According to PBEsol, InGa3Al2N6 [R3] (+3% biaxial strain in the (0001) plane) has a lattice strain perpendicular to the (0001) planes of -1.731 %. At the PBE level, Ti2Si3C5 [R3m] (-1.5% (0001) biaxial strain) shows a lattice strain perpendicular to the (0001) planes of 0.705 %. According to r2SCAN+D3(BJ), PtSeS [P3m1] (+1.5% (0001) biaxial strain) has a lattice strain perpendicular to the (0001) planes of -3.227 %. At the PBEsol level, TiNb2MoN4 [P-3m1] (-1% (0001) biaxial strain) shows a lattice strain perpendicular to the (0001) planes of 0.469 %. According to rev-vdW-DF2, WNbSe3Te [P3m1] (+2% (0001) biaxial strain) has a lattice strain perpendicular to the (0001) planes of -0.888 %. At the PBE level, ZrTi4V2N7 [R3m] (+2% (0001) biaxial strain) shows a lattice strain perpendicular to the (0001) planes of -1.581 %. According to PBE, Si5Ge4Sn [R3m] (+1.6% (0001) biaxial strain) has a lattice strain perpendicular to the (0001) planes of -0.586 %. According to PBE, KSbN2O8 [R-3] (+1.5% (0001) biaxial strain) has a lattice strain perpendicular to the (0001) planes of -1.537 %. According to PBEsol, MgZnO2 [R3m] (-0.8% biaxial strain in the (0001) plane) has a lattice strain perpendicular to the (0001) planes of 0.601 %. According to PBE+D3(BJ), V2Sn3S8Se2 [P3m1] (+3% (0001) biaxial strain) has a lattice strain perpendicular to the (0001) planes of -3.128 %. According to PBEsol, Li2NbBiO6 [R3] (+2.4% (0001) biaxial strain) has a lattice strain perpendicular to the (0001) planes of -0.232 %. At the LDA level, Ge5Si3 [R3m] (+1.5% (0001) biaxial strain) shows a lattice strain perpendicular to the (0001) planes of -0.585 %. At the rev-vdW-DF2 level, TaWSe4 [P-6m2] (+1.5% (0001) biaxial strain) shows a lattice strain perpendicular to the (0001) planes of -0.558 %. At the PBEsol level, wurtzite indium arsenide [P6_3mc] (-2% (0001) biaxial strain) shows a lattice strain perpendicular to the (0001) planes of 1.188 %. At the rev-vdW-DF2 level, Sn8C7Ge [P3m1] (+1.6% (0001) biaxial strain) shows a lattice strain perpendicular to the (0001) planes of -0.913 %. At the PBEsol level, Cd2AsCl [R3m] (+1.6% (0001) biaxial strain) shows a lattice strain perpendicular to the (0001) planes of -1.472 %. At the PBEsol level, SnSiC2 [R3m] (+0.8% (0001) biaxial strain) shows a lattice strain perpendicular to the (0001) planes of -0.258 %. At the PBEsol level, MnCoNi [P3m1] (-3% (0001) biaxial strain) shows a lattice strain perpendicular to the (0001) planes of 1.383 %. According to PBEsol, Sc2InGaSe6 [R3] (+2% (0001) biaxial strain) has a lattice strain perpendicular to the (0001) planes of -2.063 %. At the PBE+D3(BJ) level, W4Se7Te [P3m1] (-1% biaxial strain in the (0001) plane) shows a lattice strain perpendicular to the (0001) planes of 0.396 %. According to PBEsol, InAlSn2O6 [R3] (-1% biaxial strain in the (0001) plane) has a lattice strain perpendicular to the (0001) planes of 1.081 %. According to PBE, barium antimonate [P-31m] (+2.4% (0001) biaxial strain) has a lattice strain perpendicular to the (0001) planes of -2.057 %. According to PBE, TiNb3Al2C2 [P-3m1] (-1% biaxial strain in the (0001) plane) has a lattice strain perpendicular to the (0001) planes of 0.707 %. At the PBEsol level, Y2Ni2BiSb [R3m] (+1.5% (0001) biaxial strain) shows a lattice strain perpendicular to the (0001) planes of -1.100 %.